First-principles data

GGA-PBEsol predicts that Cu3La2Si5 (P4mm) has a formation energy of -0.6 eV/atom. r2SCAN0 gives Hf5Ga2Sc2O16 (C2/m) a formation energy of -3.5 eV/atom. r²SCAN predicts that Be8GeSi2As2Se7 (Pmn21) has a formation energy of -0.7 eV/atom. HSE predicts that TmBO3 (R-3c) has a formation energy of -3.3 eV/atom. r2SCANh predicts that Zn5HgSi6As12 (I-4) has a formation energy of -0.3 eV/atom. HSE predicts that CuErO2 (P63/mmc) has a formation energy of -2.6 eV/atom. r2SCAN+rVV10 predicts that BiSb3Te6 (R-3m) has a formation energy of -0.2 eV/atom. r²SCAN predicts that Al4Co (Cmmm) has a formation energy of -0.2 eV/atom. Measurements on Al4Co (γ) find a formation enthalpy of -161 kJ/mol, or -0.334 eV/atom.